Calculated properties

compound	space group	functional	computed electronic band gap [eV]
MnVO4	Imma	r2SCAN+U	1.52